First-principles data

crystal; space group; functional; volume [Å³ per atom]
TiBe; Pm-3m; r²SCAN; 12.6
AuGeSi; Amm2; r²SCAN; 21.5
Ti₄CSb₂N; P-3m1; r²SCAN; 14.7
PuAg₂CaCl₈; P2/m; r²SCAN+U; 27.3